Computed values

1. cubic Si₄GeC₃ [P4̄3m, no. 215], neutral missing carbon atom (V_C), 32-atom cell, from the pure elements: GGA-PBEsol formation energy -0.94 eV
2. tetragonal gamma-LiAlO₂: GGA-PBE theoretical band gap 4.66 eV
3. matlockite-type BaFBr, neutral bromine interstitial (Brᵢ), 24-atom cell, from the pure elements: r2SCAN+rVV10 (remark: doubtful: it includes the strain energy of another functional's geometry) formation energy 2.71 eV
4. Ti₂AlC MAX phase(112̄0) [P6₃/mmc, no. 194], 4.6 Å film: GGA-PBEsol mean distance to the nearest neighbour 2.202 Å, distance between the film's outermost nuclei 2.907 Å, shortest distance between two atoms 2.003 Å
5. Mg4ZnO5, (100) film, about 9 Å thick ({211} on the underlying cubic axes), with Sn for the outermost Mg: HSE theoretical band gap 1.87 eV
6. Au: GGA-PBE (remark: doubtful) density of states within about 0.4 eV of the Fermi level 0.353 states/eV per atom
7. orthorhombic AuCdSn₈(0 1 0) [C222, no. 21], 5.9 Å film: GGA-PBEsol mean distance to the nearest neighbour 2.823 Å, distance between the film's outermost nuclei 2.902 Å, shortest distance between two atoms 2.811 Å
8. B2 NiAl(1 1 0) [Pm3̄m, no. 221], 6.1 Å film: r²SCAN (remark: doubtful: it includes the strain energy of another functional's geometry) surface energy 1.81 J/m2
9. tetragonal ordered Hf₀.₅Zr₀.₅O₂ [P4̄m2, no. 115], neutral missing zirconium atom (V_Zr), 24-atom cell: GGA-PBEsol net spin moment of the cell 4 μB
10. GeSi7 [R3], neutral Ge vacancy, 32-atom cell, Si-rich: DFT-LDA (remark: doubtful: it includes the strain energy of another functional's geometry) formation energy 3.19 eV
11. W₂MoS₃Se₃, isolated sheet: DFT-LDA (remark: doubtful) electron affinity 4.00 eV
12. hexagonal TaGe₂(0001) [P6₂22, no. 180], 11.2 Å film: GGA-PBEsol surface energy 2.03 J/m2